Calculated properties

Q: What does r2SCANh give for NaScGaZr2N5 (P3m1)?
A: The theoretical minimum direct band gap is 2.65 eV, the theoretical band gap in the presence of spin-orbit coupling is 1.90 eV, the D_calc is 5.27 g/cm³ and the decomposition energy ΔEd (compound minus competing phases) is 46 meV atom⁻¹.

Task: estimate the HSE06 result for Lu2Cr7N9 (P-3m1).
Answer: theoretical minimum direct band gap 2.37 eV, D_calc 7.93 g/cm³ and decomposition energy ΔEd (compound minus competing phases) 73 meV atom⁻¹